Computed values

GaInCuPSe2 in #44, temperature: 300; Boltzmann equation in PET-MAD, on a structure that the potential relaxed and DFT didn't; mean lattice thermal conductivity at 300 K by the Boltzmann equation in a learned potential 7.84 W/(m K); lattice thermal conductivity in its best direction at 300 K by the Boltzmann equation in a learned potential 8.81 W/(m K); lattice thermal conductivity in its worst direction at 300 K by the Boltzmann equation in a learned potential 5.92 W/(m K); ratio of the best direction's lattice thermal conductivity to the worst's at 300 K by the Boltzmann equation in a learned potential 1.49; mean lattice thermal conductivity with one isotope of each element at 300 K by the Boltzmann equation in a learned potential 7.93 W/(m K); mean width of the phonons, as a share of their frequency, at 300 K by the Boltzmann equation in a learned potential 2.04 %
TiZn2Sn in P4/mmm, (111) surface; r²SCAN; surface energy 1.0 J/m2